1. reaction HCOOH* → HCO* + OH* on Ru(0001) precovered with 1.3 cod per nm², 1.59 nm² cell, cod: 1,5-cyclooctadiene: RPBE//rev-vdW-DF2 (remark: any barrier to entering the layer is left out) transition-state energy referenced to the vapor-phase reactant 0.45 eV